Computed values

wurtzite AlN in P63mc, Y on Al's site next to interstitial H, charge 0, spin 1/2, about Cs symmetry, nucleus: H with 2 Al at 2.00 Å, 4 N at 2.04 to 2.28 Å and 1 Y at 2.15 Å, part of the defect and with the most spin by DD-PBE0 on HSE06 geometries (remark: this charge is never the stable one) => isotropic ¹H hyperfine coupling a 1081 MHz, axial ¹H hyperfine coupling b (A∥ = a + 2b) 2.31 MHz, net spin on the atom (in its Voronoi cell) 0.529 electrons